[r2SCAN+rVV10] CH₃ adsorbed on the hydroxylated monoclinic HfO₂ (1̄11) surface (2.3 terminal OH/nm² and 2.3 bridging OH/nm²), 0.76 intact molecules per nm² (remark: not checked against measurements): adsorption energy E_ads (negative = exothermic) = -0.51 eV
[r2SCAN+rVV10] CF adsorbed on the clean α-Al₂O₃(0001) surface, 0.73 intact molecules per nm² (remark: not checked against measurements; at best metastable, as a reacted form is lower in r2SCAN+rVV10): adsorption energy E_ads (negative = exothermic) = -1.75 eV
[RPBE-D3//r2SCAN+rVV10] octafluorocyclobutane adsorbed on α-cristobalite SiO2(101) with 4.9 single silanols per nm², coverage 0.61 per nm², intact (remark: the same calculation in r2SCAN+rVV10 missed its lab check): adsorption energy E_ads (negative = exothermic) = -0.22 eV
[r2SCAN+rVV10] O₂ on 4H-SiC(0001) terminated by one OH group per surface Si atom, 1.02 intact molecules per nm² (remark: not checked against measurements; an idealized termination): adsorption energy E_ads (negative = exothermic) = -0.13 eV
[ωB97M-V//r2SCAN+rVV10] Hf(OEt)4 adsorbed on Si(100)-(2×1), with one Cl on each dimer atom, 0.42 intact molecules per nm² (remark: not checked against measurements; counts from the monomer, though the vapour can be largely dimers; at best metastable, as a reacted form is lower in r2SCAN+rVV10): adsorption energy E_ads (negative = exothermic) = -0.72 eV
[r2SCAN+rVV10//rev-vdW-DF2] adsorbed C₂H₆ on the Al-terminated γ-TiAl(110) surface (remark: the same calculation in rev-vdW-DF2 missed its lab check; the slab's lower magnetic state isn't used): E_ads (negative if bound) = -0.19 eV, formation energy referenced to gas-phase CH₄ and H₂ = 0.62 eV
[ωB97M-V//r2SCAN+rVV10] AlEt3 adsorbed on Ge(100)-(2×1), with one Cl on each dimer atom, 0.78 intact molecules per nm² (remark: not checked against measurements; counts from the monomer, though the vapour can be largely dimers; at best metastable, as a reacted form is lower in r2SCAN+rVV10): adsorption energy E_ads (negative = exothermic) = -0.61 eV
[r2SCAN+rVV10] HCl adsorbed on bare Mo(110), coverage 0.89 per nm², intact (remark: this method missed its lab check; at best metastable, as a reacted form is lower in r2SCAN+rVV10): adsorption energy E_ads (negative = exothermic) = -0.43 eV
[RPBE//rev-vdW-DF2] SiH₃N(C(CH₃)(NCH₃))(CH₃)* on NiSi(111) (Ni/Si termination) (remark: the same calculation in rev-vdW-DF2 missed its lab check; some starts fell apart, so it may be short-lived): E_ads (negative if bound) = -0.43 eV, E_f (vs. CH₄(g), NH₃(g), SiH₄(g), H₂(g)) = 4.84 eV
[rev-vdW-DF2] Ru(C2H5)Cp(CO)2 adsorbed on Ru(10-15) precovered with 8.9 NH per nm², 1.69 nm² cell (remark: this method missed its lab check on clean surfaces): E_ads (negative if bound) = -1.63 eV
[vdW-DF2] CH₂F₂/TiN(100) adsorption system with a bare substrate, 0.86 intact molecules per nm² (remark: the same calculation in r2SCAN+rVV10 missed its lab check; the program warned about an electronic state): adsorption energy E_ads (negative = exothermic) = -0.37 eV
[vdW-DF2] CF₃ on clean CoSi₂(111) with a Si-Co-Si trilayer termination, 0.91 intact molecules per nm² (remark: not checked against measurements; at best metastable, as a reacted form is lower in r2SCAN+rVV10): adsorption energy E_ads (negative = exothermic) = -2.04 eV